Computed values

DFT (r2SCAN) predicts that tetragonal ordered ZnSe₀.₅S₀.₅ (space group P-4m2) (2 + 2 superlattice) (remark: doubtful) has a direction-averaged lattice contribution to the thermal conductivity at 300 K of 16.29 W/mK.
DFT (r2SCAN) gives AlAsO4 (space group I-4) (remark: doubtful: two programs disagree under PBEsol) a direction-averaged lattice contribution to the thermal conductivity at 300 K of 8.506 W/mK, an in-plane (⊥ c) lattice thermal conductivity at 300 K of 9.537 W/mK, a c-axis phonon thermal conductivity κ_ph at T = 300 K of 6.445 W/mK and an average lattice thermal conductivity of the isotopically pure crystal at 300 K of 8.509 W/mK.
PET-OMAD-S (machine-learned potential) gives monoclinic ordered Ga₀.₅Al₀.₅P (space group P2/m) a direction-averaged lattice contribution to the thermal conductivity at 300 K of 26.70 W/mK and an average lattice thermal conductivity of the isotopically pure crystal at 300 K of 27.23 W/mK.
PET-OMAD-S (machine-learned potential) gives In2PBi (space group I-42d) a direction-averaged lattice contribution to the thermal conductivity at 300 K of 3.696 W/mK, an in-plane (⊥ c) lattice thermal conductivity at 300 K of 3.978 W/mK, a c-axis phonon thermal conductivity κ_ph at T = 300 K of 3.132 W/mK and an average lattice thermal conductivity of the isotopically pure crystal at 300 K of 3.698 W/mK.
DFT (r2SCAN) gives BeZnTe2 (space group I-42d) a direction-averaged lattice contribution to the thermal conductivity at 300 K of 15.91 W/mK, an in-plane (⊥ c) lattice thermal conductivity at 300 K of 16.21 W/mK, a c-axis phonon thermal conductivity κ_ph at T = 300 K of 15.32 W/mK and an average lattice thermal conductivity of the isotopically pure crystal at 300 K of 16.96 W/mK.
DFT (r2SCAN) predicts that orthorhombic GeHfO₈Si₂ (space group Immm) (remark: doubtful) has a direction-averaged lattice contribution to the thermal conductivity at 300 K of 8.720 W/mK and an average lattice thermal conductivity of the isotopically pure crystal at 300 K of 8.803 W/mK.
PET-OMat-S (machine-learned potential) gives rhombohedral magnesium carbodiimide (space group R-3m) a direction-averaged lattice contribution to the thermal conductivity at 300 K of 17.02 W/mK, an in-plane (⊥ c) lattice thermal conductivity at 300 K of 15.74 W/mK, a c-axis phonon thermal conductivity κ_ph at T = 300 K of 19.57 W/mK and an average lattice thermal conductivity of the isotopically pure crystal at 300 K of 17.51 W/mK.
DFT (r2SCAN) gives BeCN2 (space group I-4m2) (+1% uniaxial strain along [001]) (remark: doubtful) a direction-averaged lattice contribution to the thermal conductivity at 300 K of 64.51 W/mK, a c-axis phonon thermal conductivity κ_ph at T = 300 K of 56.78 W/mK and an average lattice thermal conductivity of the isotopically pure crystal at 300 K of 64.67 W/mK.